Task: estimate the r2SCAN result for Ra2CeIrO6 (Fm-3m).
Answer: mean Ir spin moment together with the spin it induces in its surroundings 0.99 μB

Task: estimate the r2SCAN result for CuSe7Y8 (Fm-3m, cubic).
Answer: G 39.9 GPa, Young modulus 101 GPa, Poisson's ratio 0.27, D_calc 5.73 g/cm³, bulk modulus 73.8 GPa and universal elastic anisotropy index 1.4

Q: What does r2SCAN+U give for CoFeGe2O6 (C2/c, monoclinic)?
A: The electron effective mass at 8° from the c axis is 0.34 mₑ and the conduction-band effective mass normal to that direction is 0.38 mₑ.

Q: What does r2SCAN give for Cu8K3S6 (C2/m, monoclinic)?
A: The ΔE_f is -0.6 eV per atom.